crystal; space group; method; density of electronic states at εF [per eV per atom]
LaIn6Sn intermetallic; Cmmm, #65; r2SCAN meta-GGA; 0.51
Hf4AuGaC2 (hafnium gold gallium carbide); P-6m2, #187; r2SCAN meta-GGA; 0.57
Mg4In5Sn intermetallic; P4/mmm, #123; r2SCAN meta-GGA; 0.42
SrAu12Al6 intermetallic; R-3m, #166; r2SCAN meta-GGA; 0.27
Mg4AuSn2 intermetallic; Cmmm, #65; r2SCAN meta-GGA; 0.36
MgHfIr2 intermetallic; P4/mmm, #123; r2SCAN meta-GGA; 0.21
W2FeIr9; P4/mmm; r2SCAN meta-GGA; 0.34
CaPt3P (calcium platinum phosphide); I4mm, #107; r2SCAN meta-GGA; 0.67
La3ZnIn2 intermetallic; P-3m1, #164; r2SCAN meta-GGA; 0.89
K3Ga2Sb2 (potassium gallium antimonide); Immm, #71; r2SCAN+rVV10; 0.26
Fe5Si (iron silicide); Cmmm, #65; r2SCAN meta-GGA; 0.63
PdTeSe4; C2/m, #12; r2SCAN+rVV10; 0.096